Simulation summary

With BLYP+U, we obtain for a beryllium atom occupying a nitrogen lattice site in pyrite-type SiN<sub>2</sub> (1 in every 32 substituted) a total spin magnetic moment of the cell of 1 Bohr magnetons and a highest spin moment of any atom of 0.220 Bohr magnetons.
With LDA, we obtain for As substituting for W in ZnWO4 (P2/c) (1 in 4) a total spin magnetic moment of the cell of 0.999 Bohr magnetons and a highest spin moment of any atom of 0.211 Bohr magnetons.
With LDA, we obtain for a neutral F vacancy in Li4HF3 (Pm-3m) (32-atom cell) a total spin magnetic moment of the cell of 1 Bohr magnetons and a highest spin moment of any atom of 0.029 Bohr magnetons.
With r2SCAN+rVV10, we obtain for a lead atom occupying a sodium lattice site (site 1 of 2) in Na<sub>2</sub>TlSbI<sub>6</sub> (R3) (1 in every 8 substituted) a total spin magnetic moment of the cell of 1 Bohr magnetons and a highest spin moment of any atom of 0.152 Bohr magnetons.
With r2SCAN, we obtain for a neutral Na vacancy (site 3 of 4) in Na5InS4 (P21/m) (40-atom cell) (remark: doubtful: the moment doesn't fit the electron count, so bands are partly filled on this k-mesh) a total spin magnetic moment of the cell of 0.747 Bohr magnetons and a highest spin moment of any atom of 0.066 Bohr magnetons.
With PBEsol, we obtain for a neutral helium interstitial defect in BaCoS<sub>2</sub>O<sub>8</sub> (C2/m) (cell size N<sub>atoms</sub> = 36) a total spin magnetic moment of the cell of 9 Bohr magnetons and a highest spin moment of any atom of 2.575 Bohr magnetons.
Calculations on a cadmium atom occupying an indium lattice site (site 2 of 2) in thallium indium bromide TlInBr<sub>3</sub> (R3) (1 in every 6 substituted) with PBEsol (remark: doubtful: the moment doesn't fit the electron count, so bands are partly filled on this k-mesh) yield a total spin magnetic moment of the cell of 0.556 Bohr magnetons and a highest spin moment of any atom of 0.117 Bohr magnetons.
With LDA, we obtain for the neutral bismuth self-interstitial in barium rhodium bismuth oxide BaRhBiO<sub>6</sub> (P312) (cell size N<sub>atoms</sub> = 27) a total spin magnetic moment of the cell of 0.975 Bohr magnetons and a highest spin moment of any atom of 0.200 Bohr magnetons.
With r2SCAN, we obtain for a neutral potassium antisite on the calcium site in potassium calcium tin oxide K<sub>2</sub>CaSnO<sub>4</sub> (P2/m) (cell size N<sub>atoms</sub> = 32) a total spin magnetic moment of the cell of 1 Bohr magnetons and a highest spin moment of any atom of 0.175 Bohr magnetons.
Calculations on the neutral potassium self-interstitial in cesium potassium oxide CsKO (C2/m) (cell size N<sub>atoms</sub> = 36) with r2SCAN (remark: doubtful) yield a total spin magnetic moment of the cell of 1 Bohr magnetons.
Calculations on a neutral missing gallium atom in GaSi<sub>3</sub>C<sub>3</sub>N (Pm) (cell size N<sub>atoms</sub> = 32) with optB86b-vdW (remark: doubtful: the moment doesn't fit the electron count, so bands are partly filled on this k-mesh) yield a total spin magnetic moment of the cell of 2.443 Bohr magnetons and a highest spin moment of any atom of 0.337 Bohr magnetons.
With PBEsol+SOC, we obtain for a tin atom occupying a tantalum lattice site in lanthanum tantalate (Cmc2<sub>1</sub>) (1 in every 4 substituted) a total spin magnetic moment of the cell of 0.997 Bohr magnetons, a highest spin moment of any atom of 0.502 Bohr magnetons and a magnitude of the largest atomic orbital magnetic moment of 0.004 Bohr magnetons.
With PBEsol, we obtain for a neutral In vacancy (site 1 of 2) in ScIn2AlN4 (P2/m) (32-atom cell) (remark: doubtful: the moment doesn't fit the electron count, so bands are partly filled on this k-mesh) a total spin magnetic moment of the cell of 0.759 Bohr magnetons and a highest spin moment of any atom of 0.107 Bohr magnetons.
Calculations on N substituting for O (site 1 of 9) in US2O9 (P-1) (1 in 18) with rVV10+U yield a total spin magnetic moment of the cell of 1.002 Bohr magnetons and a highest spin moment of any atom of 0.500 Bohr magnetons.
With LDA, we obtain for a tellurium atom occupying a chlorine lattice site (site 6 of 6) in AlICl<sub>6</sub> (P2<sub>1</sub>) (1 in every 24 substituted) a total spin magnetic moment of the cell of 1.002 Bohr magnetons and a highest spin moment of any atom of 0.407 Bohr magnetons.
Calculations on a neutral missing indium atom (site 2 of 4) in In<sub>4</sub>Ga<sub>3</sub>P<sub>6</sub>As (Cm) (cell size N<sub>atoms</sub> = 42) with HSE06 (remark: doubtful) yield a total spin magnetic moment of the cell of 0.500 Bohr magnetons and a highest spin moment of any atom of 0.372 Bohr magnetons.